- cubic BN (F-43m) with C on 3.12% of the N sites (2.7×10²¹ cm⁻³), periodic array of neutral dopants, at the undoped r2SCAN lattice, site symmetry -43m, no spin-orbit coupling: LAK on r²SCAN geometries (remark: the same calculation in HSE06 missed its lab check; another form is close in energy, and other methods may prefer it) optical mass m<sub>opt</sub> of the pristine host in the rigid-band approximation (RBA) at equivalent hole doping 0.718 m₀, unscreened plasmon energy of the undoped host at matched hole density in the rigid-band approximation (RBA) 2.26 eV
- La-doped cubic SrTiO<sub>3</sub> (Pm-3m) with 6.25% of the Sr sites substituted (1.0×10²¹ cm⁻³), periodically repeated neutral dopants, lattice constants fixed at the undoped r2SCAN values, no SOC: TASK on r²SCAN geometries (remark: the same calculation in HSE06 missed its lab check; forms that distort the whole host were lower) m*<sub>e</sub>,opt of the undoped host in the RBA at matched carrier density 0.761 m₀, unscreened plasma energy of the undoped host in the rigid-band approximation at the same electron concentration 1.38 eV
- crystalline Si<sub>3</sub>Ge (P-4m2) with 1.9×10²⁰ cm⁻³ of Bi impurities at 0.521% Si-site occupancy, ordered alloy host, neutral periodic dopants, site surrounded by 2 Si and 2 Ge, undoped r2SCAN lattice kept, Wyckoff site symmetry mm2, no SOC: r2SCAN (remark: the same calculation in HSE06 missed its lab check; another form is close in energy, and other methods may prefer it; the sampled k-points may miss some valleys) conductivity effective mass of the undoped host with an equal electron concentration in jellium 0.451 m₀, unscreened plasma frequency of the undoped host with the same number of electrons in a jellium background 0.759 eV
- crystalline GaAlAs<sub>2</sub> (P-4m2) with 6.8×10²⁰ cm⁻³ of S impurities at 3.12% As-site occupancy, atomically ordered alloy, neutral dopants on a regular lattice, r2SCAN cell of the dopant-free crystal, SOC off: TASK on r²SCAN geometries (remark: the same calculation in HSE06 missed its lab check) m*<sub>e</sub>,opt of the undoped host in the RBA at matched carrier density 0.337 m₀, unscreened plasma energy of the undoped host in the rigid-band approximation at the same electron concentration 1.67 eV